{"formula": "TiHf2MgN4", "sg": "P4/mmm", "xc": "r2SCAN", "net moment [μB/atom]": 0.00}
{"formula": "Ba2Cd2As2S", "sg": "R-3m", "xc": "r2SCAN+rVV10", "bulk modulus [GPa]": 51}
{"formula": "Al5Si4C4N5", "sg": "P3m1", "xc": "r2SCAN+rVV10", "energy of formation [eV/atom]": -1.04}
{"formula": "Ca3MgO4", "sg": "Cmmm", "case": "(201) surface", "xc": "r2SCAN", "surface energy [J/m2]": 0.75}
{"formula": "Ag2Cs3H4Br4F5", "sg": "P-42m", "xc": "HSE06", "calculated band gap [eV]": 3.93}
{"formula": "KSiAsTe", "sg": "Pca21", "xc": "r2SCAN", "net moment [μB/atom]": 0.00}
{"formula": "Ti6Fe6Zn11O32", "sg": "C2/m", "xc": "r2SCAN+U", "density [g/cm³]": 5.13, "energy above competing phases [meV/atom]": 14}
{"formula": "TiCa2O3", "sg": "P63/mmc", "xc": "r2SCAN", "shear modulus [GPa]": 99.5, "Young's modulus [GPa]": 240}
{"formula": "TcCuO4", "sg": "Pbcn", "xc": "r2SCAN+U+rVV10", "calculated band gap [eV]": 0.42}
{"formula": "AgRa6S5", "sg": "P-3m1", "xc": "r2SCAN+rVV10", "energy of formation [eV/atom]": -1.88}
{"formula": "caesium arsenide", "sg": "P63cm", "case": "(0001) surface plane", "xc": "r2SCAN+rVV10", "remark": "may be polar", "surface energy [J/m2]": 0.30}
{"formula": "Ga2Ni3Ge", "sg": "P212121", "xc": "r2SCAN", "density [g/cm³]": 8.73, "energy above competing phases [meV/atom]": 40, "cohesive energy [eV/atom]": 4.25, "states at Fermi level [per eV per atom]": 0.31}
{"formula": "CdK2O2", "sg": "Pbcn", "case": "(021) surface plane", "xc": "r2SCAN+rVV10", "surface energy [J/m2]": 0.62}
{"formula": "WMg3N4", "sg": "Pm", "xc": "r2SCAN", "net moment [μB/atom]": 0.00}
{"formula": "Cu2Cd5", "sg": "Ibam", "case": "(112) surface, slab: large", "xc": "r2SCAN", "adsorption energy of H by r2SCAN [eV]": -0.03}
{"formula": "Ga2AuTi", "sg": "P4/mmm", "xc": "r2SCAN", "density [g/cm³]": 10.04, "energy above competing phases [meV/atom]": -2, "cohesive energy [eV/atom]": 3.87, "states at Fermi level [per eV per atom]": 0.46}
{"formula": "Sn9O14", "sg": "P2/c", "xc": "HSE06", "calculated band gap [eV]": 0.86}
{"formula": "La4Pt6O19", "sg": "I23", "xc": "r2SCAN", "volume [Å³/atom]": 12.8}
{"formula": "Hf3ScCsN5", "sg": "R3m", "xc": "r2SCAN+rVV10", "net moment [μB/atom]": 0.00}
{"formula": "RhCoGe2", "sg": "P21/m", "xc": "r2SCAN", "largest atomic moment [μB]": 1.09, "magnetisation [T]": 0.00, "size of the spin polarisation at Fermi level [%]": 0.00, "lead of parallel spins over the best other order [meV per magnetic atom]": -72}
{"formula": "kesterite Cu2ZnGeS4", "sg": "I-4", "case": "(101) surface", "xc": "r2SCAN", "surface energy [J/m2]": 0.54}
{"formula": "Zn4In", "sg": "Cmcm", "case": "(110) surface", "xc": "r2SCAN", "surface energy [J/m2]": 0.56}
{"formula": "Pt4RuNi", "sg": "P3m1", "xc": "r2SCAN", "bulk modulus [GPa]": 259}
{"formula": "RhScO3", "sg": "Ibca", "xc": "HSEsol", "calculated least direct gap [eV]": 2.28, "calculated band gap with spin-orbit coupling [eV]": 2.29, "density [g/cm³]": 5.92, "energy above competing phases [meV/atom]": 84}
{"formula": "Lu3Pd2", "sg": "I4/mmm", "xc": "r2SCAN+rVV10", "energy of formation [eV/atom]": -0.72}
{"formula": "ordered Ba0.5Sr0.5TiO3", "sg": "R3m", "xc": "r2SCAN", "shear modulus [GPa]": 62, "Young's modulus [GPa]": 162}
{"formula": "CuNa4Cl5", "sg": "C2/m", "xc": "r2SCAN", "energy of formation [eV/atom]": -1.76}
{"formula": "Nb2LiCO2", "sg": "P-3m1", "xc": "r2SCAN", "density [g/cm³]": 6.25, "energy above competing phases [meV/atom]": 79, "cohesive energy [eV/atom]": 6.50, "states at Fermi level [per eV per atom]": 0.17}
{"formula": "Pd5Ni", "sg": "P4/nmm", "case": "(103) surface plane", "xc": "r2SCAN", "surface energy [J/m2]": 1.73}
{"formula": "B3AsO6", "sg": "P212121", "xc": "r2SCAN", "density [g/cm³]": 2.57, "cohesive energy [eV/atom]": 6.05}
{"formula": "ilmenite-type manganese metagermanate", "xc": "r2SCAN+U", "energy of formation [eV/atom]": -2.00}
{"formula": "Au2BaTe2", "sg": "Fmmm", "case": "(100) surface plane", "xc": "r2SCAN+rVV10", "surface energy [J/m2]": 0.37}